Simulation summary

Crystal; Symmetry; Theory; E_form [eV atom⁻¹]; measured
Tl2CrBr4; #139; r2SCAN+U+rVV10; -0.9; -
Nd7Co6Al7; #127; r2SCAN; -0.3; -
manganese selenite; #14; r2SCAN+U; -1.5; MnSeO3 (amorphous): formation enthalpy -165.9 kcal/mol (298 K, solution calorimetry)
C16H12K2O6; #14; r2SCAN+rVV10; -0.5; -
Sc3CrAl3Si2; P-62m; r2SCAN; -0.6; -
Li6TeO6; R-3; r2SCAN; -2.0; -
NaRuCl5; #15; r2SCAN+rVV10; -1.1; -
Fe4Rh15Cu; P4/mmm; r2SCAN; -0.1; -
Li5InCl8; #216; r2SCAN; -1.8; -
Ti6Be23; #225; r2SCAN; -0.2; -
Fe7Ni; #229; r2SCAN; 0.0; -
Sr2La3CoFe4O15; #160; r2SCAN+U; -2.5; -
Nb3SiN; #63; r2SCAN; -0.9; -
Tl3AgNp2S6; #12; r2SCAN+rVV10; -1.1; -
Eu2Cr2O7; #12; r2SCAN+U; -2.6; -
SrNiPdIn5; #44; r2SCAN; -0.4; -